First-principles data

We ran DFT-LDA on Mo$_{4}$SSe$_{5}$Te$_{2}$ (space group Pm, #6) (remark: doubtful: it includes the strain energy of another functional's geometry) and found that its ΔH$_{f}$ is -0.64 eV per atom.

When YAg$_{3}$Ge (space group P4mm, #99) is calculated with AM05, the ΔH$_{f}$ is -0.25 eV per atom.

We ran r2SCAN meta-GGA on barium trisulfide (space group Aea2, #41) and found that its ΔH$_{f}$ is -1.27 eV per atom.

When Nb$_{2}$WB$_{6}$ (space group R$\bar{3}$m, #166) is calculated with rSCAN, the ΔH$_{f}$ is -0.50 eV per atom.